[r2SCAN] 4H-SiC (P63mc) doped with oxygen to 3.0×10²¹ cm⁻³ (6.25% of the silicon sites), ordered array of neutral impurities on quasi-cubic (k) sites, 4 nearest-neighbor C, pure host's r2SCAN lattice, local symmetry C1h, spin-orbit coupling neglected (remark: not checked against measurements; the structure may be peculiar to so small a cell; another form is close in energy, and other methods may prefer it): change in energy on doping of the lowest level arising from the conduction band edge splitting = 0.018 eV, spectral weight of the lowest CBM-derived level = 24 %, ΔEC on doping, 2nd-lowest sublevel of the split edge = 0.252 eV, spectral weight of the second-lowest level formed by splitting of the conduction band edge Ec = 27 %, 3rd-lowest CBM sublevel shift (doped minus undoped) = 0.371 eV, w3 of the split conduction band minimum = 12 %
[HSE06] an O vacancy near the interface of SiO2 on the polar faces of 4H-SiC (model 3), 3.2 Å into the amorphous SiO2 from interface 1, the Si face, (0001), of 4H-SiC against SiO2, at a site bonded to 2 Si (remark: one site in one model): net spin magnetic moment in charge state +2 = 0.00 μB, minimum Si–Si distance across the vacancy (q = +2) = 4.20 Å
[optB88-vdW//rev-vdW-DF2] decomposition of TaF5* to TaF4* + F* over aluminum-terminated Al3Ta(110) with preadsorbed tantalum (17.9 atoms/nm²), surface cell area 1.4 nm² (remark: the same calculation in rev-vdW-DF2 missed its lab check on clean surfaces' barriers): transition-state energy relative to the gas-phase reactant = -4.40 eV, change in transition-state energy from the clean surface, with both energies relative to the gas = -2.17 eV
[PBEsol on rescaled r2SCAN geometries] Mo in Im-3m, no. 229, (100) cleavage with Sn replacing Mo atoms at the fracture plane, 1 Sn per 4 primitive in-plane unit cells (planar density 2.52 × 10¹⁴ cm⁻²), electrically neutral cell, fracture plane between layers initially 1.58 Å apart (remark: not checked against measurements; may be of another magnetic state): Griffith work of fracture after relaxation (both fracture surfaces together) = 5.88 J m-2
[HSE06 on r2SCAN geometries] amorphous Ga-Zn oxide (Ga:Zn = 5:1), Ga atom (bonded to 5 O; 3.78 Å from the defect) at an O vacancy (charge 0; the missing O was bonded to 3 Ga; nearest metals Ga at 1.4 Å, Ga at 1.6 Å, Ga at 2.6 Å, Ga at 3.3 Å and Ga at 3.3 Å) (remark: such values missed their lab check; a learned potential made the glass; includes a lasting rearrangement of the glass): ⁷¹Ga C_Q = -9.0 MHz
[transition-state theory with Eckart tunneling on ωB97M-V//ωB97X-D3(BJ)] bimolecular gas-phase exchange ReF6 + AlI3 → ReF5I + AlFI2 (remark: not checked against measurements; overstated, as the saddle lies below the reactants; strong spin-orbit coupling is left out): log10 of the fraction of collisions leading to reaction at 100 °C (high-pressure limit) = -6.4, log10 of the fraction of collisions leading to reaction at 200 °C (high-pressure limit) = -6.3, log10 of the fraction of collisions leading to reaction at 300 °C (high-pressure limit) = -6.2, log10 of the fraction of collisions leading to reaction at 400 °C (high-pressure limit) = -6.2
[DD-RSH-CAM] zinc-blende ZnS in F-43m, Sn on Zn's site: nearest-neighbour distance dNN of Sn (neighbour: S), charge +2 = 2.37 Å, Sn off-site displacement, q = +2 = 0.01 Å, nearest-neighbour distance dNN of Sn (neighbour: S), charge +1 = 2.50 Å, Sn off-site displacement, q = +1 = 0.07 Å, nearest-neighbour distance dNN of Sn (neighbour: S), charge 0 = 2.60 Å, Sn off-site displacement, q = 0 = 0.71 Å
[HSE06 ΔSCF on r2SCAN geometries] GaN, beryllium–beryllium defect pair (Be_{i}–Be_{Ga}), charge +1, atom: Be with 4 N at 1.67 to 1.86 Å, 1 Be at 1.90 Å and 3 Ga at 2.31 to 2.41 Å, part of the defect (remark: such values missed their lab check, which had only other elements): Be 1s XPS chemical shift vs. Be on the Ga site (q = -1) = 1.87 eV
[r2SCAN] zinc-blende InP in F-43m, N on P's site next to O on P's site, charge -1: q_Bader(In) for one atom 1.0 Å from the defect center = 0.63 e, q_Bader(In) for one atom 2.8 Å from the defect center = 0.98 e, q_Bader(In) for one atom 2.9 Å from the defect center = 0.98 e, mean Bader charge per atom for 2 In atoms lying 3.2 Å from the defect center = 0.96 e, mean Bader charge per atom for 2 P atoms lying 3.5 Å from the defect center = -0.83 e, partial charge q from Bader analysis of one In atom 4.2 Å away from the defect center, the lower in signed value of 2 types there = 0.81 e
[DD-RSH-CAM] zircon-type ZrSiO4, vanadium on the zirconium site: nearest-neighbour distance dNN of V (neighbour: O), charge -2 = 2.16 Å, V off-site displacement, q = -2 = 0.30 Å, nearest-neighbour distance dNN of V (neighbour: O), charge -3 = 2.15 Å, V off-site displacement, q = -3 = 0.30 Å
[r2SCAN + Landauer transport] the Σ73 (11 -3 4)[11-2] symmetric tilt grain boundary in bcc Ta (remark: this method missed its lab check; may include another fault beside the boundary; a lower structure may exist; may depend on the cell's size): specific resistance = 0.955 fΩ m², mean electron reflectance = 62.5 %, Landauer conductance divided by cross-sectional area = 0.6545 ×10¹⁵ S/m²
[PBEsol] Co in Fm-3m, no. 225, self-supporting film (orientation (110), thickness 1.1 nm), number of atomic layers N = 9 (remark: a lower magnetic state may have been missed): maximum magnetic moment per atomic site = 1.82 μB, min. on-site moment μ_min (negative if antiparallel to μ_max) = 1.60 μB, summed site magnetic moments Σm_i per 9-atom cell = 14.98 μB
[HSE06 on r2SCAN+rVV10 geometries] wurtzite GaN with Ca on 8.33% of the cation sites and Zr on 8.33% of the cation sites, (0001) film at -2% biaxial strain, one quasi-random Ga40Ca4Zr4N48 cell, uniform polarization reversal through the layered hexagonal structure: theoretical band gap Eg (at the transition state) = 2.7 eV
[r2SCAN] amorphous In-Ga-Zn-O (In:Ga:Zn = 4:2:3), O atom (bonded to 2 In and 1 Ga; 2.45 Å from the defect) at an O vacancy holding one H (charge -1; as H on metal; the missing O was bonded to 2 In and 1 Ga; nearest metals In at 1.8 Å, In at 1.8 Å, Ga at 2.1 Å, In at 3.1 Å and Ga at 3.2 Å) (remark: such values missed their lab check; a learned potential made the glass; it may ionize in a larger cell; metals trap two of the electrons, and in HSE06 such forms are almost never as stable as charge +1): C_Q (e²qQ/h) of ¹⁷O = 3.31 MHz, electric-field-gradient (EFG) asymmetry η = 0.05
[LDA on r2SCAN+rVV10 geometries] ferroelectric Pca2_1 HfO2(001) film sandwiched between Mo(110) electrodes under short-circuit conditions, 8 cation planes thick, bcc Mo strained to fit the film, abrupt single-domain model, polarization counted from cubic fluorite, with 1 O removed for each outermost cation at its top interface, at the bottom electrode (remark: the same calculation in r2SCAN+rVV10 missed its lab check; includes any change in the interface's bonding): change in electron Schottky barrier height on polarization reversal (P away from minus toward the electrode) = -0.63 eV
[r2SCAN-D4/SMD//B3LYP-D4] the aqueous cleavage of the Si-O bond of Si(CH3)(OH)2-OSiH3 (a cluster model of a low-k organosilicate) by OH⁻, 2 further explicit waters, etchant at 1 mol/L, associative path (remark: this method missed its lab check): complexation free energy at 25 °C (reactant complex minus separated reactants) = -20.8 kJ mol⁻¹, Gibbs free energy change at 25 °C from the separated reactants to transition state 1 (Si-O bond-forming step) = 33.3 kJ mol⁻¹, ΔGIM relative to the sum of the isolated reactants (adduct intermediate, T = 25 °C) = 17.8 kJ mol⁻¹, Gibbs free energy of TS2 (Si–O bond cleavage) relative to the separated reactants at 25 °C = 27.0 kJ mol⁻¹, ΔG of the product complex vs. separated reactants (25 °C) = -33.1 kJ mol⁻¹
[B3LYP-D4/C-PCM] Al(NH2)2(NH3)–NHAl(NH2)2(NH3) in an aqueous environment, prior to attack on the bond marked by the dash: distance between the central Al and the leaving N = 1.919 Å
[r2SCAN on HSE06 geometries] monoclinic HfO2 in P2_1/c, no. 14, zirconium–silicon defect pair (ZrHf–SiHf), charge -1, spin 1/2, about C1 symmetry, nucleus: Zr with 7 O at 2.09 to 2.22 Å, part of the defect, 3.33 Å from the atom with the most spin: ⁹¹Zr quadrupole coupling constant CQ = 33.1 MHz, N↑ − N↓ in the atom's Voronoi cell = 0.009 electrons
[DD-PBE0 on HSE06 geometries] 4H-SiC, scandium–oxygen defect pair (ScSi–OC), 4H host, C-sublattice h site and Si-sublattice k site, 0 charge state, spin-1/2, near-C1 symmetry: total net spin on carbon atoms = 0.21 electrons, total net spin on oxygen atoms = 0.10 electrons, total net spin on scandium atoms = 0.10 electrons, total net spin on silicon atoms = 0.60 electrons
[HSE06] CdTe, yttrium on the cadmium site (YCd), charge-state-specific ground-state geometry (remark: not checked against measurements): relaxation volume ΔV_rel of the +1 charge state, Fermi energy at the valence band edge = 19.3 Å³, Ω_rel for q = +1 with EF at the conduction-band minimum = 33.1 Å³, formation energy shift per percent of tensile biaxial (001) strain, q = +1, at EF = EV = -34 meV/%, linear coefficient of E_f(ε) for uniaxial stress in the [110] direction, ε > 0 in tension, charge state +1, εF at the VBM = -17 meV/%
[rev-vdW-DF2] surface reaction SiCl4* → SiCl3* + Cl* on silicon-terminated tetragonal WSi2(112) precovered with 4.0 N(CH3)2/nm², surface cell area 1.24 nm² (remark: this method missed its lab check on clean surfaces' barriers; the barrier may be too low, as DFT didn't follow the whole path): ETS − EIS, with the adsorbed reactant as initial state = 0.86 eV, transition-state energy relative to the gas-phase reactant = 0.50 eV
[r2SCAN] Ta2AlC in P63/mmc, Ge on Al's site (remark: not checked against measurements): heat of solution of germanium (references: bulk Ge and bulk Al) = 0.47 eV
[optB88-vdW//rev-vdW-DF2] reaction of adsorbed AlI3 with adsorbed CuI to form adsorbed AlI4 and an adsorbed copper atom on Al/Cu-terminated θ-CuAl2(101) (remark: the same calculation in rev-vdW-DF2 missed its lab check; further bonds break past the saddle; the top lies below the separated reactants or products): ΔE‡ from the separately adsorbed reactants = 0.46 eV
[HSE06] cuprite (Cu2O), vacancy–sodium defect pair (VCu–NaCu), charge-state-specific ground-state geometry (remark: not checked against measurements): ΔEf (q = -1, EF = E_VBM) at a hydrostatic volume change ΔV/V0 = -1.5% = -74 meV, ΔEf (q = -1, EF = E_VBM) at a hydrostatic volume change ΔV/V0 = +1.5% = 43 meV, E_f(ε) − E_f(0) for charge state q = -1 with EF at the VBM, biaxial strain ε = -2% in the (001) plane, most favorable orientation = -170 meV, E_f(ε) − E_f(0) for charge state q = -1 with EF at the VBM, biaxial strain ε = +2% in the (001) plane, most favorable orientation = -119 meV, strain-induced shift in formation energy for the lowest-energy defect orientation, uniaxial stress along [110], -1% strain, q = -1, EF = E_VBM = -68 meV, strain-induced shift in formation energy for the lowest-energy defect orientation, uniaxial stress along [110], +1% strain, q = -1, EF = E_VBM = -26 meV
[r2SCAN+rVV10] SnS-type PbGeSe2 monolayer, GeSe side up and PbSe side down, diagonal-polar structure, own optimized cell (remark: not checked against measurements): ΔE vs. the polar structure = 33.77 meV per 4-atom cell
[HSE06 at r2SCAN's lattice] AlN, vacancy–beryllium defect pair (VN–BeAl), charge +2, Cs symmetry, atom: the defect's Be, with 3 N as neighbours: highest single-atom vibrational wavenumber in a 72-site cell with one k-point and all other atoms frozen = 705 cm-1
[PBEsol] alpha-MoB (remark: not checked against measurements): Sharvin conductance per unit area through the (001) plane = 0.597 ×10¹⁵ S/m², Sharvin conductance per unit area through the (100) plane = 0.787 ×10¹⁵ S/m², Sharvin conductance per unit area through the (110) plane = 0.766 ×10¹⁵ S/m², Sharvin conductance per unit area through the (101) plane = 0.783 ×10¹⁵ S/m², Sharvin conductance per unit area through the (111) plane = 0.764 ×10¹⁵ S/m², average Sharvin conductance per unit area over all plane orientations = 0.728 ×10¹⁵ S/m²
[r2SCAN] RuSi in Pm-3m, Be migration by the vacancy mechanism, on Si's site, paired with a vacancy of Si, rich limits set by the pure elements or spontaneous vacancies, ignoring other compounds (remark: this method missed its lab check; may not be converged with the cell's size; diffusion in real samples may be far faster): activation energy of diffusion with equilibrium vacancies, Ru-rich = 2.40 eV, activation energy of diffusion with equilibrium vacancies, Si-rich = 2.67 eV
[HSE06 on r2SCAN geometries] indium zinc oxide (amorphous, 1 In per 1 Zn), O atom (bonded to 1 In and 3 Zn at 1.93 to 2.11 Å) (the higher in coupling of 2 such), sample 5, generated by quenching, no defect introduced (remark: such values missed their lab check; a learned potential made the glass): C_Q (e²qQ/h) of ¹⁷O = -1.61 MHz
[binary-encounter-Bethe (BEB) theory on Hartree-Fock orbitals with an ωB97M-V threshold] gaseous La(NH2)(OEt)2, name: amidodiethoxolanthanum (remark: not checked against measurements): Maxwellian electron-impact ionization rate coefficient at Te = 2 eV = 6e-16 m³/s, Maxwellian electron-impact ionization rate coefficient at Te = 3 eV = 4.5e-15 m³/s, Maxwellian electron-impact ionization rate coefficient at Te = 5 eV = 2.8e-14 m³/s, Maxwellian electron-impact ionization rate coefficient at Te = 10 eV = 1.5e-13 m³/s
[B3LYP-D4/C-PCM] aqueous-phase scission of the silicon–oxygen bond in SiF3-OSiH3 (a molecular model for SiO2) by the OH⁻ ion, 2 extra explicit H2O, [etchant] = 1 M, associative pathway (remark: this method missed its lab check): rise in G at 25 °C evaluated between the same two points as the ωB97M-V barrier = 72.7 kJ mol⁻¹
[transition-state theory on HSE06-D3(BJ)//r2SCAN+rVV10] H-terminated Si0.5Ge0.5(100)-(2×1) with one H per dimer atom, etch step (*Ge)(*Si)(*SiH)GeF + HF(g) → (*Si)(*SiH)GeF2 + *GeH (HF breaking the Ge-Ge back bond), Ge with F at 1.77 Å, Si at 2.40 and 2.47 Å and Ge at 2.44 Å in the initial state, 2.44 Å bond ruptured, 1.22 nm² per cell (remark: r2SCAN+rVV10 missed its lab check on barriers; one random arrangement of the alloy): log10 reaction rate (s⁻¹ per free site, from gas, 1 Torr, 25 °C) = -20.4, log10 reaction rate (s⁻¹ per free site, from gas, 1 Torr, 250 °C) = -10.5, log10 reaction rate (s⁻¹ per free site, from gas, 1 Torr, 600 °C) = -5.1, log10 of the rate constant in s⁻¹ for passage from the adsorbed state through the TS at 25 °C = -18.1, log10 of the rate constant in s⁻¹ for passage from the adsorbed state through the TS at 250 °C = -5.0, log10 of the rate constant in s⁻¹ for passage from the adsorbed state through the TS at 600 °C = 1.9